Calculated properties

- Ta2C (P-3m1), B trapped at a vacancy of C: r2SCAN (remark: not checked against measurements) log₁₀ c_v for 50% B trapping at 100 °C (c_v in vacancies per host atom) -44.5, log₁₀ c_v for 50% B trapping at 400 °C (c_v in vacancies per host atom) -24.7, log₁₀ c_v for 50% B trapping at 800 °C (c_v in vacancies per host atom) -15.5